Simulation summary

r2SCAN predicts that FeAuF6 in R-3 has a largest spin moment on one atom of 3.992 μB.
PET-OMat-S (machine-learned potential) predicts that Ta2CrRuN2 in P4mm has a highest zone-centre vibration of the computed cell of 572.7 cm⁻¹ and an energy of mixing from TaCrN and TaRuN in the P4/nmm structure of 18.80 meV/atom.